Simulation summary

water interstitial (H2O or 2 OH) in amorphous In-Ga-Zn oxide of atomic ratio In:Ga:Zn = 1:1:2, at a site beside a void where it rests at charge 0 as two hydroxyls, with O bonded to Zn at 1.92 Å, Zn at 2.08 Å, In at 2.35 Å, and O bonded to Ga at 1.83 Å, Zn at 1.97 Å, Fermi level at the conduction band minimum, against water vapour
functional: DD-PBE0
remark: a learned potential made the glass; not checked against measurements, and a related check on crystals missed; without dispersion; one site in one model
E^f (q = 0): -1.46 eV

CHCC adsorbate on Mo(110)
functional: optB88-vdW//rev-vdW-DF2
remark: the same calculation in rev-vdW-DF2 missed its lab check
ΔE_f [CH4(g)/H2(g) reference]: 2.74 eV

the Ir vacancy on fcc Ir(100), ideal cut
functional: DFT-PBEsol
remark: not checked against measurements
formation energy referenced to the bulk: 0.83 eV

Me-amd adsorbed on Si-terminated MnP-type RhSi(011) (axes b < a < c), Me-amd: N,N'-dimethylacetamidinate
functional: optB88-vdW//rev-vdW-DF2
remark: the same calculation in rev-vdW-DF2 missed its lab check
formation energy E_f with respect to gaseous CH4, NH3 and H2: 2.45 eV

Cl on O's site in amorphous InGaZnO4, at an O site originally bonded to Ga at 1.90 Å, Zn at 2.13 Å, In at 2.18 Å, In at 2.25 Å, Fermi level at the conduction band minimum, against ½Cl2 and ½O2
functional: DFT-r2SCAN
remark: a learned potential made the glass; not checked against measurements; one site in one model; includes a lasting rearrangement of the glass
E^f (q = +1): 1.32 eV

water interstitial (H2O or 2 OH) in amorphous In-Ga-Zn oxide of atomic ratio In:Ga:Zn = 2:1:2, at a site beside a void where it rests at charge 0 as two hydroxyls, with O bonded to In at 2.11 Å, In at 2.22 Å, and O bonded to Ga at 1.85 Å, In at 2.16 Å, Fermi level at the conduction band minimum, against water vapour
functional: DFT-HSE06
remark: a learned potential made the glass; not checked against measurements, and a related check on crystals missed; without dispersion; one site in one model
E^f (q = 0): -0.80 eV

Rh(cyclo[CCHCHCHCH])(cod) adsorbed on Rh(111), cod: 1,5-cyclooctadiene
functional: RPBE//rev-vdW-DF2
remark: the same calculation in rev-vdW-DF2 missed its lab check
formation energy (reference species: Rh(s), CH4(g), H2(g)): 15.34 eV

interstitial H near the interface of Si3N4 on the polar faces of GaN, 0.2 Å into the amorphous Si3N4 from interface 2, the N face, (000-1), of GaN against Si3N4, bonded to 1 N at charge +1, bonded to 1 N at charge -1, Fermi level at the VBM of GaN, against H2 molecules
functional: DFT-HSE06
remark: one site in one model; not checked against measurements
defect formation energy E_f for q = +1: -3.28 eV

CH2NCH adsorbed on Mo/N-terminated β-Mo2N(001)
functional: rev-vdW-DF2
remark: this method missed its lab check; the program warned about an electronic state
formation energy E_f with respect to gaseous CH4, NH3 and H2: 1.25 eV

CH3C(CH2)N adsorbed on the nitrogen-terminated (10-11) face of epsilon-phase TaN
functional: RPBE//rev-vdW-DF2
remark: the same calculation in rev-vdW-DF2 missed its lab check
formation energy E_f with respect to gaseous CH4, NH3 and H2: 2.21 eV

PF2 adsorbed on Si-terminated IrSi(011) (axes b < a < c)
functional: rev-vdW-DF2
remark: this method missed its lab check
formation energy E_f with respect to gaseous HF, PH3 and H2: -2.25 eV

CoCp(CO) adsorbed on Co/Si-terminated CoSi2(110)
functional: optB88-vdW//rev-vdW-DF2
remark: the same calculation in rev-vdW-DF2 missed its lab check
formation energy relative to Co(s), CH4(g), H2O(g) and H2(g): 5.62 eV

adsorbed MoH on Si-terminated Mo3Si(110)
functional: RPBE//rev-vdW-DF2
remark: the same calculation in rev-vdW-DF2 missed its lab check
formation energy relative to Mo(s) and H2(g): 0.80 eV

one added water molecule (whole or as two hydroxyls) in amorphous In-Ga oxide (In:Ga = 3:1), at a site beside a void where it rests at charge 0 as two hydroxyls, with O bonded to Ga at 2.17 Å, In at 2.21 Å, In at 2.29 Å, and O bonded to In at 2.16 Å, In at 2.19 Å, In at 2.35 Å, Fermi level at the conduction band minimum, against water vapour
functional: DFT-r2SCAN
remark: a learned potential made the glass; not checked against measurements, and a related check on crystals missed; without dispersion; one site in one model
E^f (q = 0): -1.99 eV

N_O in amorphous In-Ga-Zn-O (In:Ga:Zn = 1:2:1), at an O site originally bonded to Ga at 1.84 Å, Ga at 1.87 Å, Zn at 2.33 Å, Fermi level at the conduction band minimum, against ½N2 and ½O2
functional: DFT-HSE06
remark: a learned potential made the glass; not checked against measurements, and a related check on crystals missed; one site in one model
E^f (q = +1): 5.57 eV
E^f (q = -1): 3.77 eV

interstitial F in amorphous In-Ga-O with an In/Ga atomic ratio of 1/1, at a site where it rests at charge -1 as a fluoride ion, with F bonded to Ga at 1.99 Å, In at 2.11 Å, Fermi level at the conduction band minimum, against ½F2
functional: HISS
remark: a learned potential made the glass; not checked against measurements; one site in one model
E^f (q = -1): -3.58 eV